[transition-state theory on RPBE//r2SCAN+rVV10] Si(100)-(2×1), with one NH2 and one H on each dimer, and every NH2 on the same side of the row, etch step (*Si)2(*SiH)Si(NH2) + HBr(g) → (*Si)2(*SiH)SiBr + NH3(g) (HBr replacing NH2), 1.18 nm² cell (remark: r2SCAN+rVV10 missed its lab check on barriers; a higher saddle may lie on the way; a lower path may exist; the saddle covers only a later part of the step): log10 of the rate constant of crossing the barrier in s⁻¹ (from the adsorbed state, 25 °C) = 4.5, log10 of the rate constant of crossing the barrier in s⁻¹ (from the adsorbed state, 250 °C) = 8.4, log10 of the rate constant of crossing the barrier in s⁻¹ (from the adsorbed state, 600 °C) = 10.6
[transition-state theory on r2SCAN+rVV10 with RPBE's prefactor] a single Nb adatom at a close-packed step of fcc Co(100) (remark: this method missed its lab check on barriers; the adatom is metastable, as it's lower once it enters or rearranges the surface): rate per path of hopping on the terrace (25 °C) = 120000 s⁻¹, rate per path of hopping on the terrace (100 °C) = 3.4e+06 s⁻¹, rate per path of hopping on the terrace (250 °C) = 1.5e+08 s⁻¹, rate per path of hopping on the terrace (400 °C) = 1.2e+09 s⁻¹